At the HISS level, AlFeLa2O6 (100) (I4/m, no. 87) (10.8 Å thick film) (remark: not the ground state; doubtful: the result may have an error that comes from the set-up or the analysis) shows a largest atomic spin magnetic moment of 4.197 μB.
According to DFT (LDA), the neutral Zn vacancy (V(Zn)) (site 1 of 3) in Zn3CaF8 (Cm, no. 8) (periodic cell with 36 atoms) has a largest atomic spin magnetic moment of 0.000 μB.
At the optB88-vdW level, SnRu2Cr (R-3m, no. 166) shows a largest atomic spin magnetic moment of 2.476 μB.
According to r²SCAN+rVV10, CoNaCs2F6 (R-3m, no. 166) has a largest atomic spin magnetic moment of 3.207 μB.
At the TM level, MoWV2Te8 (P3m1, no. 156) (remark: doubtful: the moment doesn't fit the electron count, so bands are partly filled on this k-mesh) shows a largest atomic spin magnetic moment of 0.979 μB.
At the PBEsol+U level, CrCoMgS4 (Imma, no. 74) shows a largest atomic spin magnetic moment of 3.173 μB.
According to DFT (r2SCAN), the (001) surface of CuMnBiSe3 (P21/m) (16.5 Å film) (remark: not the ground state) has a largest atomic spin magnetic moment of 4.466 μB.
According to rMGGAC, CrFrSe2 (11-20) (R3m, no. 160) (7.7 Å thick film) (remark: doubtful) has a largest atomic spin magnetic moment of 3.109 μB.
At the DFT (r2SCAN) level, a (110)-cut slab of NiK2O2 (~11 Å thick, outermost Ni replaced by Mn) shows a largest atomic spin magnetic moment of 4.107 μB.
According to DFT (PBEsol), the (0001) surface of HoH3O3 (P63/m) (3.5 Å film) has a largest atomic spin magnetic moment of 3.885 μB.
According to DFT (r2SCAN), a Zr-on-Al substitution (Zr(Al)) (site 2 of 2) in Al2CaO4 (P2_1/m, no. 11) (1 of 8 replaced) (remark: doubtful: differences from other cells or methods may come from unequal k-meshes, smearings or other settings) has a largest atomic spin magnetic moment of 0.327 μB.
According to DFT (r2SCAN), Ba12Sr3P2Te13 (Fmm2) (close pair) (remark: doubtful: two programs disagree under PBEsol) has a largest atomic spin magnetic moment of 0.742 μB.
According to hybrid DFT (HSE06), Gd4RbCs3Se8 (R-3m, no. 166) has a largest atomic spin magnetic moment of 6.873 μB.
According to r²SCAN+rVV10, MnK6Te4 (P6_3mc, no. 186) has a largest atomic spin magnetic moment of 4.519 μB.
According to DFT (LDA), AlCrF6 (11-20) (R-3, no. 148) (7.4 Å thick film) has a largest atomic spin magnetic moment of 2.939 μB.
According to DFT (PBEsol), AmRbO2F2 (11-20) (R-3m, no. 166) (6.3 Å thick film) has a largest atomic spin magnetic moment of 3.465 μB.